{"compound": "Nb2Ru3Ge2", "space_group": "R3m", "system": "(01-15) face, terminated by Nb over Ru and Ge, from the bulk band edges", "method": "HSE06", "electron affinity [eV]": 3.29}
{"compound": "double perovskite Sr2YNbO6", "system": "(0 0 1) face, terminated by O over 2 Sr, from the bulk band edges", "method": "r2SCAN", "electron affinity [eV]": 0.65}
{"compound": "spinel MgGa2O4", "space_group": "Fd-3m", "system": "(1 1 0) face, terminated by a half layer of O over a half layer of Ga, a half layer of O and MgGaO2, from the bulk band edges", "method": "HSE06", "electron affinity [eV]": 3.15}
{"compound": "La3BO3N2", "space_group": "Pnma", "system": "(1 0 0) face, terminated by O over O and O, from the bulk band edges", "method": "r2SCAN", "electron affinity [eV]": 2.98}
{"compound": "weberite-type La3TaO7", "space_group": "Cmcm", "system": "(001) surface, ending in La2O3 over 2 O, from the bulk band edges", "method": "r2SCAN", "electron affinity [eV]": 0.29}
{"compound": "Sr4AlTaO8", "space_group": "Cmmm", "system": "(1 1 1) face, terminated by a half layer of O over 2 Sr, from the bulk band edges", "method": "HSE06", "electron affinity [eV]": -0.08}
{"compound": "14H-SiC", "system": "(11-20) face, terminated by SiC over SiC, from the bulk band edges", "method": "HSE06", "electron affinity [eV]": 3.80, "expt.": "SiC (6H, P63mc): electron affinity 3.9 eV"}
{"compound": "GaMoF6", "space_group": "R-3", "system": "(10-14) face, terminated by F over F and GaMoF2, from the bulk band edges", "method": "r²SCAN+U", "electron affinity [eV]": 3.93}
{"compound": "Mg2Ni3O8", "space_group": "C2/m", "system": "(0 0 1) face, terminated by O over O and 2 Ni, from the bulk band edges", "method": "r²SCAN+U", "electron affinity [eV]": 6.22}
{"compound": "BaAg2Te2", "space_group": "Pnma", "system": "(0 0 1) face, terminated by BaTe over Ag, from the bulk band edges", "method": "r²SCAN+rVV10", "electron affinity [eV]": 2.50}
{"compound": "SiS2", "space_group": "P21/c", "system": "(1 0 0) face, terminated by S over S and Si, from the bulk band edges", "method": "HSE06", "electron affinity [eV]": 3.11}
{"compound": "CdBeTe2", "space_group": "Pmc21", "system": "(0 1 0) face, terminated by Te over Be, from the bulk band edges", "method": "HSE06", "electron affinity [eV]": 3.29}